{"formula": "trigonal Ge3Si2C", "sg": "P3m1", "case": "-0.5% biaxial strain in the (10-10) plane", "xc": "DFT (r2SCAN)", "lowest optical phonon at the zone centre (negative if imaginary) [cm⁻¹]": 75.52}
{"formula": "Al4AsSb3", "sg": "R3m", "xc": "MACE-MPA-0 (machine-learned potential)", "shear modulus (Hill average) [GPa]": 25.89, "Young's modulus (Hill average) [GPa]": 67.29, "elastic constant C11 [GPa]": 94.15, "elastic constant C12 [GPa]": 37.39, "elastic constant C13 [GPa]": 34.27, "elastic constant C33 [GPa]": 103.2}